Simulation summary

Calculations on Zr3PtAl3Ge2 (P-62m) with DFT (r2SCAN) yield an ε″ (interband, 0.5 eV) of 46, an ε″ (interband, 0.75 eV) of 26, an ε″ (interband, 1 eV) of 30, an ε″ (interband, 1.25 eV) of 26, an ε″ (interband, 1.5 eV) of 23 and an ε″ (interband, 2 eV) of 26.